Calculated properties

cubic ordered Si0.5Sn0.5 [I213] by r²SCAN → density of states within about 0.4 eV of the Fermi energy 0.298 states/eV per atom